{"formula": "KCdCrCl6", "sg": "P-31c", "xc": "r2SCAN+U+rVV10 shifted to the HSE06 gap", "optical absorption edge at 1 μm⁻¹ (direct transitions only) [eV]": 4.30, "calculated E_onset − E_g [eV]": 0.07, "optical absorption edge at 10 μm⁻¹ (direct transitions only) [eV]": 4.87, "589 nm absorption coefficient due to k-conserving transitions [per μm]": 0.00, "theoretical maximum power conversion efficiency of a 0.5 μm thick solar cell from direct absorption [%]": 0.0}